At the HLE17 level, a sheet of CrSCl (P3m1) (2 layers) shows a calculated band gap of 1.4 eV.

According to DFT (PBEsol), a slab model of the (110) surface of BaCd (about 9 Å thick, with Y for the outermost Ba) has a calculated band gap of 0.0 eV.

At the r2SCAN+rVV10 level, a sheet of ScInS3 (P21/m) (2 layers) shows a calculated band gap of 2.1 eV.

According to hybrid DFT (HSE06), a (1 0 0)-oriented ZrPd2Cu surface (I4/mmm) (7.9 Å film) has a calculated band gap of 0.0 eV.

At the DFT (PBEsol) level, the (10-10) surface of GdOs2 (P63/mmc) (4.6 Å film) shows a calculated band gap of 0.0 eV.

According to r2SCAN+SOC, a (1 0 0)-oriented La2Rh2In3 surface (C2/m) (14.1 Å film) has a calculated band gap of 0.0 eV.

According to DFT (PBEsol), HfZr2Cr2N5 (C2/m) has a calculated band gap of 0.0 eV.

According to optB88-vdW, the (11-20) surface of NiAu2Sb6 (P-31m) (6.8 Å film) (remark: doubtful: the gap is so narrow that the bands may be crossed or inverted) has a calculated band gap of 0.0 eV.

At the hybrid DFT (HSE06) level, AgAuS2 (C2/m) shows a calculated band gap of 0.6 eV.

According to DFT (PBEsol), Ra2SrPo3 (P-3m1) has a calculated band gap of 1.5 eV.

According to hybrid DFT (HSE06), SrAg2S2 (P-3m1) has a calculated band gap of 1.8 eV.

At the HSE03 level, K5LiSbAs (R3m) shows a calculated band gap of 0.9 eV.

According to r2SCAN+rVV10, the (001) surface of ScTiNi (Pnma) (7.3 Å film) has a calculated band gap of 0.0 eV.

According to hybrid DFT (HSE06), Hf4Cu11Ni (Cm) has a calculated band gap of 0.0 eV.

At the hybrid DFT (HSE06) level, a (1 0 0)-oriented BaMgBiH surface (P4/nmm) (9.4 Å film) shows a calculated band gap of 1.5 eV.

According to HISS+SOC, the (10-11) surface of Li4CaSb2 (R-3m) (7.9 Å film) has a calculated band gap of 1.3 eV.